At the DFT-PBEsol level, the (100) surface of CuIn2PS2 [I-4m2] (4.0 Å film) shows a surface energy σ of 0.46 J/m^2.

At the WC level, Ti2LaKO6 [Fm-3m] shows a mean atomic volume of 11.7 Å^3/atom.